fragmentation of adsorbed CH<sub>2</sub>OH into CH<sub>2</sub> and OH adspecies on Si-terminated Mo<sub>5</sub>Si<sub>3</sub>(110); rev-vdW-DF2 (remark: this method missed its lab check); forward activation barrier from the adsorbed reactant: 0.44 eV
the reaction RhCl(CO)2* → RhCl(CO)* + CO* on Rh(111) precovered with 23.8 B per nm², 1.01 nm² cell; RPBE//rev-vdW-DF2 (remark: the surface itself rearranges; an adsorbed state may be short-lived; it may split as it lands; the layer has a lower arrangement that the search missed; the barrier may be too high, as the path starts above the reactants' lowest state; the layer rearranges into a lower form than its reference); forward activation barrier from the adsorbed reactant: 0.45 eV
the reaction CH3C(CH2)NCH* → CH2C(CH2)NCH* + H* on Si-terminated CoSi2(111); optB88-vdW//rev-vdW-DF2 (remark: the same calculation in rev-vdW-DF2 missed its lab check); forward activation barrier from the adsorbed reactant: 1.08 eV
reaction IrO(chd)* → Ir(chd)* + O* on Ir(211), chd: 1,3-cyclohexadiene; r²SCAN+rVV10//rev-vdW-DF2 (remark: the same calculation in rev-vdW-DF2 missed its lab check; the saddle has no imaginary mode on a rigid slab); forward activation barrier from the adsorbed reactant: 0.39 eV
reaction C6H6* → CHCHCHCHCHCH* on Al-terminated γ-TiAl(110); rev-vdW-DF2 (remark: this method missed its lab check); forward activation barrier from the adsorbed reactant: 1.31 eV; E<sub>a</sub>,app (from the gas-phase reactant): 0.82 eV
rearrangement of Ti(NH<sub>2</sub>)Br<sub>4</sub>* into Ti(HBr)(NH)Br<sub>3</sub>* on the N/Ti termination of TiN(100); RPBE//rev-vdW-DF2; forward activation barrier from the adsorbed reactant: 1.24 eV
SiHCH3(ads) → SiCH3(ads) + H(ads) on Si-terminated tetragonal MoSi2(112); optB88-vdW//rev-vdW-DF2 (remark: the same calculation in rev-vdW-DF2 missed its lab check); forward activation barrier from the adsorbed reactant: 0.65 eV
SiCl<sub>3</sub>F_ads → SiCl<sub>3</sub>_ads + F_ads step on the Ru/Si-terminated surface of CsCl-type RuSi(110); r²SCAN+rVV10//rev-vdW-DF2 (remark: the same calculation in rev-vdW-DF2 missed its lab check; the path may rise further; only an estimate, as no saddle converged); forward activation barrier from the adsorbed reactant: 0.85 eV; E<sub>a</sub>,app (from the gas-phase reactant): 0.37 eV
the reaction HN(CH3)2* → N(CH3)2* + H* on Si/Ti-terminated C54-TiSi2(131) (axes a < b < c); optB88-vdW//rev-vdW-DF2 (remark: the same calculation in rev-vdW-DF2 missed its lab check); forward activation barrier from the adsorbed reactant: 0.93 eV; E<sub>a</sub>,app (from the gas-phase reactant): -0.81 eV
the reaction CHNC* → CNC* + H* on Co(0001); r²SCAN+rVV10//rev-vdW-DF2 (remark: the same calculation in rev-vdW-DF2 missed its lab check); forward activation barrier from the adsorbed reactant: 0.88 eV
scission of SiH<sub>2</sub>N(CH<sub>3</sub>)<sub>2</sub>* into SiHN(CH<sub>3</sub>)<sub>2</sub>* and H* on the (011) face of IrSi terminated by Si (axes b < a < c); rev-vdW-DF2 (remark: this method missed its lab check); forward activation barrier from the adsorbed reactant: 0.48 eV
reaction Sc(CH3CH(CH2)CH3)Cp2* → Sc(CH3C(CH2)CH3)Cp2* + H* on Al/Sc-terminated Al3Sc(111); optB88-vdW//rev-vdW-DF2 (remark: the same calculation in rev-vdW-DF2 missed its lab check; a pose with a barely broken bond is lower); forward activation barrier from the adsorbed reactant: 0.56 eV
reaction Al(dmap)I* → AlI* + dmap* on Al-terminated θ-CuAl2(001), dmap: 1-dimethylamino-2-propoxide; optB88-vdW//rev-vdW-DF2 (remark: the same calculation in rev-vdW-DF2 missed its lab check; DFT didn't follow the whole path); forward activation barrier from the adsorbed reactant: 1.23 eV
acac* → CH<sub>3</sub>C(O)CC(CH<sub>3</sub>)O* + H* reaction on aluminum/nickel-terminated NiAl(110), acac: acetylacetonate; RPBE//rev-vdW-DF2; forward activation barrier from the adsorbed reactant: 0.84 eV
the reaction BOH* → OH* + B* on Mo(321); rev-vdW-DF2 (remark: this method missed its lab check); forward activation barrier from the adsorbed reactant: 0.65 eV
bond scission of adsorbed AlH<sub>2</sub> that gives AlH* and H* on tungsten (110); optB88-vdW//rev-vdW-DF2 (remark: the same calculation in rev-vdW-DF2 missed its lab check); forward activation barrier from the adsorbed reactant: 0.11 eV